First-principles data

We ran r2SCAN meta-GGA on an O atom (bonded to 2 In and 1 Zn; to 3 In and 1 Zn without the defect; 2.66 Å from the defect) at an O vacancy holding one H (charge +1; as H on metal; the missing O was bonded to 4 In; nearest metals In at 2.2 Å, In at 2.3 Å, In at 2.5 Å, In at 2.5 Å and Ga at 3.5 Å) in low-density a-InGaZnO4 model with ρ = 5.53 g·cm⁻³ (remark: not checked against measurements; a learned potential made the glass; without the cell's charged background, about 0.2 eV higher per unit of positive charge; with the core hole its sign may differ) and found that its ΔE_B(O 1s, initial state) with respect to the pristine-film O average is -0.01 eV and its initial-state contribution to the O 1s binding energy shift, referenced to the same atom with no defect present is 0.35 eV.
When an O atom (bonded to 2 In, 1 Ga and 1 Zn; 2.78 Å from the defect) at interstitial H (charge -1; as a hydroxyl; nearest metals Zn at 2.5 Å, In at 2.7 Å, In at 2.7 Å, In at 2.9 Å and Ga at 3.1 Å) in amorphous In-Ga-Zn oxide (In:Ga:Zn = 4:2:3) is calculated with r2SCAN meta-GGA (remark: not checked against measurements; a learned potential made the glass; it may ionize in a larger cell; metals trap two of the electrons, and in HSE06 such forms are almost never as stable as charge +1; without the cell's charged background, about 0.2 eV higher per unit of positive charge; with the core hole its sign may differ), the ΔE_B(O 1s, initial state) with respect to the pristine-film O average is 0.21 eV and the initial-state contribution to the O 1s binding energy shift, referenced to the same atom with no defect present is -0.26 eV.